* tetragonal strontium calcium tungsten oxide (SrCaW2O8) (I-4, tetragonal): B3LYP (remark: doubtful: it includes the strain energy of another functional's geometry) energy relative to the composition-weighted average of SrWO4 and CaWO4 in their I41/a forms 7.871 meV per atom